With PBE0-D3(BJ)//ωB97X-D3(BJ), we obtain for gaseous Ir(CO)(NO) (name: carbonyl(nitrosyl)iridium) (remark: not checked against measurements) a vertical EA of 1.25 eV and an anion vertical electron detachment energy (VEDE) of 1.90 eV.

With scalar-relativistic CCSD(T), we obtain for an isolated system of one neutral vanadium atom and one neutral lanthanum atom (unrestricted formalism, lowest electronic state obtained) (remark: unlike r2SCAN's) a net unpaired electron count at an internuclear distance of 1.3 Å of 2.

With PBEsol, we obtain for polar orthorhombic (Pca21) HfO2 with Ce on 12.5% of the cation sites, with the dopants filling adjacent cation planes in turn, normal to the polar phase's a axis (stress-free, Hf28Ce4O64 cell) an a-axis lattice constant of 5.270 Å, a lattice constant b of 5.073 Å and a c lattice parameter of 5.092 Å.

With LAK on r2SCAN geometries, we obtain for an O atom (bonded to 1 In, 1 Ga and 2 Zn at 1.94 to 2.18 Å) in InGaZnO₄ (amorphous, low density, 4.75 g/cm³) (defect-free, melt-quenched sample 8) (remark: such values missed their lab check; a learned potential made the glass) an electric quadrupole coupling constant C_Q of the O-17 nucleus of -4.47 MHz.

Calculations on the band of the antisymmetric Si-H stretch of SiH2 bonded to C and Si (one mode per cell) at the reacting site after the step Si2H6(g) → Si2H5* + H* (at the two atoms of one dimer (bare Si and bare C)) on bare Si(001) slab with the (2×1) reconstruction (computational cell 2.4 nm² in area) with PBEsol (remark: not checked against measurements; the product may have lower forms) yield an out-of-plane IR intensity per cell of 0.4 km/mol.

With r2SCAN+rVV10, we obtain for wurtzite AlN with Sc on 8.33% of the cation sites ((0001) film at -1% biaxial strain, one quasi-random Al44Sc4N48 cell) an effective number of nearest neighbors of Al of 4.0, an average first-shell bond length of Al of 1.885 Å, an effective number of nearest neighbors of Sc of 4.0, an average first-shell bond length of Sc of 2.044 Å, an effective number of nearest neighbors of N of 3.9 and an average first-shell bond length of N of 1.893 Å.

With r2SCAN+rVV10//rev-vdW-DF2, we obtain for the reaction W(cyclo[CCHCHCHCHCH])* → W* + cyclo[CCHCHCHCHCH]* on Si-terminated tetragonal WSi2(112) (remark: the same calculation in rev-vdW-DF2 missed its lab check; only an estimate, as no saddle converged) a reaction barrier measured from the adsorbed reactant of 2.16 eV.

With r2SCAN on r2SCAN+rVV10 geometries, we obtain for intact adsorbed RuO4 on clean Rh(111) surface (areal coverage of 1.01 per square nanometer) (remark: partly dissociated, with a bond stretched by over 18%; at best metastable, as a reacted form is lower) a surface work function in the presence of the adsorbate of 5.63 eV.

With PBEsol (partly with r2SCAN force constants) + T-matrix and Boltzmann transport, we obtain for interstitial O in wurtzite AlN (P63mc) (charge -2, no free-carrier scattering, 1e20 defects/cm³, averaged over directions) (remark: the same calculation in r2SCAN missed its lab check on dopants that give free carriers; the defect's scattering is probably a little low) a 300 K lattice thermal conductivity with phonon MFPs boundary-limited to 20 nm of 24.6 W/(m K), a 300 K lattice thermal conductivity with phonon MFPs boundary-limited to 100 nm of 44.9 W/(m K) and a 300 K lattice thermal conductivity with phonon MFPs boundary-limited to 1000 nm of 66.0 W/(m K).

Calculations on an O atom (bonded to 3 In; 2.86 Å from the defect) at interstitial H (charge -1; as a hydroxyl; nearest metals In at 2.6 Å, In at 2.6 Å, In at 2.8 Å, In at 2.9 Å and In at 3.0 Å) in amorphous form of In₂O₃ with LAK on r2SCAN geometries (remark: such values missed their lab check; a learned potential made the glass; it may ionize in a larger cell; metals trap two of the electrons, and in HSE06 such forms are almost never as stable as charge +1; includes a lasting rearrangement of the glass) yield an electric quadrupole coupling constant C_Q of the O-17 nucleus of 5.28 MHz.

With r2SCAN, we obtain for an In atom (bonded to 6 O; 2.59 Å from the defect) at interstitial H (charge -1; as a hydroxyl; nearest metals Zn at 2.5 Å, Zn at 2.6 Å, In at 2.6 Å, In at 2.6 Å and In at 2.8 Å) in a-InZnO (In:Zn = 2:1) (remark: such values missed their lab check, which had only other elements; a learned potential made the glass; it may ionize in a larger cell; metals trap two of the electrons, and in HSE06 such forms are almost never as stable as charge +1; includes a lasting rearrangement of the glass) a nuclear quadrupole interaction constant C_Q(¹¹⁵In) of -317 MHz and an asymmetry parameter η of the electric field gradient tensor of 0.61.

Calculations on the gas-phase dissociative ionization e⁻ + GeMe(OMe)3 → GeMe(OMe)2 + OCH3⁺ (rearranged) + 2 e⁻ with PBE0-D3(BJ)//ωB97X-D3(BJ) (remark: not checked against measurements) yield a thermodynamic threshold (T = 0 K) of 11.08 eV.

With rev-vdW-DF2, we obtain for CNH(ads) → CN(ads) + H(ads) on Al-terminated Al₃Ta(110) a length of the breaking N-H bond in the transition state of 1.55 Å, a ν‡ (magnitude of the imaginary frequency, fixed slab) of 1066 1/cm, a net atomic Bader charges summed over the adsorbate in the transition state of -2.42 e and an E_ZPE(TS) − E_ZPE(IS) of -0.18 eV.

Calculations on cleavage of the W(CO)–NH₃ bond in gas-phase W(CO)(NH₃) with PBE0-D3(BJ)//ωB97X-D3(BJ) (remark: not checked against measurements; a ground state's spin is unsure) yield a BDE(0 K) of 1.21 eV.

Calculations on zinc blende GaN with Gd on 8.33% of the cation sites (stress-free, one quasi-random Ga44Gd4N48 cell) with r2SCAN+rVV10 yield a V/N_cation of 23.65 Å³.

Calculations on a Zn atom (bonded to 4 O; 3.87 Å from the defect) at an O vacancy (charge +2; the missing O was bonded to 1 Ga and 2 Zn; nearest metals Zn at 2.4 Å, Zn at 2.6 Å, Ga at 2.8 Å, Ga at 3.4 Å and Ga at 3.4 Å) in a-InGaZnO (In:Ga:Zn = 1:3:2) with r2SCAN (remark: such values missed their lab check; a learned potential made the glass) yield a ⁶⁷Zn NQCC (C_Q) of 14.6 MHz and an asymmetry parameter η of the electric field gradient tensor of 0.50.

With ωB97X-D3(BJ), we obtain for gaseous ScCl⁻ (doublet, anion of: scandium monochloride) a vibrational zero-point energy of 0.020 eV and a harmonic vibrational wavenumber of 320 1/cm.

With optB88-vdW//rev-vdW-DF2, we obtain for SiH₂I(ads) → SiH₂(ads) + I(ads) on hexagonal MoSi₂(101̄1) (Si termination) (remark: the same calculation in rev-vdW-DF2 missed its lab check; the surface itself rearranges) a reaction barrier measured from the adsorbed reactant of 0.06 eV.

With rev-vdW-DF2//r2SCAN+rVV10, we obtain for the reaction Si-H* + MoO2Cl2 → Si-MoO2Cl* + HCl (ligand exchange on a hydrogen-ended surface) on 4H-SiC(0001), with one H on each top Si atom (slab model with a 0.98 nm² lateral cell) (remark: not checked against measurements; on the hexagonally stacked one of this polytype's two terraces) an adsorption energy of the reactant before it reacts (negative values mean binding) of -0.24 eV and a reaction energy from separated reactants to separated products, best site found of 1.26 eV.

With RPBE on rescaled r2SCAN geometries, we obtain for a free-standing 1.84 nm thick (010) film of NiSi (Pnma) (11 atomic layers, with 3.5 H atoms/nm² adsorbed in an ordered layer on the top face) (remark: this method missed its lab check on elements' work functions) a WF (avg. of top and bottom faces) of 4.62 eV.

Calculations on the reaction Ru(EtCp)2 → C14H17Ru* + H* (by C-H scission; Ru(EtCp)2 = bis(ethylcyclopentadienyl)ruthenium) at a full inhibitor layer of 3-hexyne (bound by hexyne → C6H9* + ½ H2; 3.3 per nm²), less one molecule per cell, on clean Mo(110) surface (lateral cell area 1.54 nm², under 10 Pa of gas) with transition-state theory on optB88-vdW//r2SCAN+rVV10 (remark: not checked against measurements; with estimated vibrations) yield an Arrhenius activation energy at 250 °C, relative to the adsorbed state of 0.49 eV, a common logarithm of the forward reaction rate coefficient (per second, from the adsorbed state) at 250 °C of 8.2, a log10(k_−1/s⁻¹) for the reverse step at 250 °C of 3.5 and a log10 of the reaction probability per surface collision at 250 °C of -2.7.

Calculations on a single CH₄ molecule on a free-standing h-BN monolayer with a pore formed by removing one six-membered ring and passivating each of the 6 edge atoms with one H (TS geometry for crossing the membrane) with r2SCAN+rVV10 yield a harmonic vibrational wavenumber ν̃ of the guest, 7th highest mode, host atoms frozen of 1400 1/cm, a harmonic vibrational wavenumber ν̃ of the guest, 8th highest mode, host atoms frozen of 1308 1/cm, a harmonic vibrational wavenumber ν̃ of the guest, 9th highest mode, host atoms frozen of 1303 1/cm, a harmonic vibrational wavenumber ν̃ of the guest, 10th highest mode, host atoms frozen of 450 1/cm, a harmonic vibrational wavenumber ν̃ of the guest, 11th highest mode, host atoms frozen of 442 1/cm and a harmonic vibrational wavenumber ν̃ of the guest, 12th highest mode, host atoms frozen of 325 1/cm.

Calculations on the gas-phase ion-pair formation e⁻ + GeCl3(dmae) → GeCl3⁻ + dmae⁺ (rearranged) + e⁻ (dmae: 2-dimethylaminoethoxo) with r2SCAN-D4//ωB97X-D3(BJ) (remark: not checked against measurements) yield a thermodynamic threshold (T = 0 K) of 4.84 eV.

Calculations on the gas-phase oxidative addition NbCp(CO)3 + Si2H6 → Nb(SiH3)2Cp(CO)3 with r2SCAN-D4//ωB97X-D3(BJ) (remark: the same calculation in ωB97M-V missed its lab check on transition metals' reaction enthalpies) yield a H(products) − H(reactants) at 298 K of -115.9 kJ/mol.

With ωB97M-V//ωB97X-D3(BJ), we obtain for the gas-phase dissociation CH2FI⁻ (in loosely held pieces) → CHFI + H⁻ (remark: not checked against measurements) an energy of dissociation at 0 K of 4.43 eV.

With r2SCAN+rVV10 with PBEsol's Born charges and ε∞, we obtain for rutile TiO2 with 1 Zr for Ti in 8 formula units ((110) film clamped to the lattice of MoO2, space group Cm, the ideal rutile cell's axes a ≤ b, single domain at 0 K and fixed strain) (remark: this method missed its lab check; for one orientation of the dopants; the cell is polar, so this may be a frozen ferroelectric's response; undoped rutile TiO2 comes out much too soft) a min. principal dielectric constant (static) of 31.8, a middle eigenvalue of ε_static of 72.2 and a maximum principal static relative permittivity of 75.4.

With rev-vdW-DF2, we obtain for the reaction Cu(acac)2* → Cu(CH3C(O)CHC(CH2)O)(acac)* + H* on Al-terminated θ-CuAl2(001) precovered with 3.8 CH3 per nm² (1.83 nm² cell, acac: acetylacetonate) (remark: this method missed its lab check on clean surfaces' barriers; the surface itself rearranges; the search may have missed a lower arrangement of the layer) a TS energy vs. gas-phase reactant of -3.54 eV.

With r2SCAN molecular dynamics, we obtain for the recoil ejection of O from the surface of initially bare Ru(0001), then modified (added O: 4.0 per nm²) (kick along the outward normal to the O atom, which has 3 O-Ru bonds to the surface and is outermost, 0.76 nm² cell at 0 K, one trajectory after a recoil of 6.472 eV) a magnetization integrated over the atomic spheres of the O at 6.33 fs of 0.00 μ_B, a magnetization integrated over the atomic spheres of the O at 14.24 fs of 0.00 μ_B, a magnetization integrated over the atomic spheres of the O at 25.95 fs of 1.17 μ_B, a magnetization integrated over the atomic spheres of the O at 40.03 fs of 1.39 μ_B and a magnetization integrated over the atomic spheres of the O at 64.03 fs of 1.43 μ_B.

With r2SCAN-D4//ωB97X-D3(BJ), we obtain for gaseous Sn(acac)⁻ (triplet, anion of: (acetylacetonato)tin) (remark: the singlet is spin-contaminated, so the true gap is probably about twice this; a ground state's spin is unsure) an Eel(S = 0) − Eel(S = 1) of 0.04 eV.

Calculations on the etch step (*N)2(*NCl)GaCl → the surface without it + GaCl(g) (GaCl leaving; once the site has reacted with 1 Cl2) on clean GaN(101̄0) surface (simulation box with 0.99 nm² in-plane area) with RPBE//r2SCAN+rVV10 (remark: not checked against measurements) yield an energy change on reaction to the separated products of 4.68 eV.

Calculations on Fe adatom on free-standing graphene with a 21.8° tilt grain boundary of pentagon-heptagon pairs with r2SCAN+rVV10 (remark: this method missed its lab check) yield a binding energy at the global-minimum site with respect to the free atom, positive if bound of 1.16 eV, an ETS − E_free atom for penetration through the sheet of 2.96 eV, a formation energy at the most stable site, referenced to bulk Fe of 3.73 eV, an energy at the through-sheet saddle point with respect to bulk iron of 7.85 eV, a ΔE_min (ref. adatom on pristine sheet) of -0.50 eV and an ETS for penetration vs. adatom on the pristine sheet of 3.63 eV.

With HSE06, we obtain for SrCu₂Si₂ (I4/mmm) (remark: not checked against measurements) a ballistic conductance per unit area across the (001) plane of 0.667 ×10¹⁵ S/m², a ballistic conductance per unit area across the (100) plane of 0.568 ×10¹⁵ S/m², a ballistic conductance per unit area across the (110) plane of 0.553 ×10¹⁵ S/m², a ballistic conductance per unit area across the (101) plane of 0.587 ×10¹⁵ S/m², a ballistic conductance per unit area across the (111) plane of 0.564 ×10¹⁵ S/m² and a ⟨G/A⟩ in the ballistic limit, averaged over all plane normals of 0.601 ×10¹⁵ S/m².